First-principles data

Calculations on substitutional oxygen on the nitrogen site (site 3 of 5) in CrN₅W₄ (Amm2) (20% O substitution) with DFT (PBEsol) (remark: doubtful: differences from other cells or methods may come from unequal k-meshes, smearings or other settings) yield a maximum site-projected spin moment of 2.134 μ_B.
Calculations on the neutral titanium vacancy (site 1 of 5) in Hf₂IrSi₈Ti₅ (Pm) (32-atom supercell) with DFT (PBEsol) yield a density of states N(E) averaged over approximately EF ± 0.4 eV of 0.444 states/eV per atom.
With MACE-MPA-0 (machine-learned potential), we obtain for the (100) surface of O₄TiV (P-42₁m) (film thickness 4.6 Å) an E_surf of 0.67 J/m^2.
Calculations on substitutional silver on the nickel site (site 2 of 2) in CoNi₄Si₁₀ (Immm) (sublattice concentration 1/8) with r2SCAN meta-GGA yield a density of states N(E) averaged over approximately EF ± 0.4 eV of 0.233 states/eV per atom.